DFT results

aluminum nitride AlN, Pd(Al) center, charge 0, spin 3/2, about C3v symmetry, nucleus: Al with 4 N at 1.87 to 1.90 Å, 3.11 Å from the atom with the most spin, mean of 3 alike; DFT-HSE06 (remark: the isotropic part lacks core polarization); smallest-magnitude principal value of the ²⁷Al hyperfine tensor -0.20 MHz; aluminum-27 A-tensor principal value ranked second by magnitude -1.21 MHz; largest-magnitude principal component of A(²⁷Al) -1.84 MHz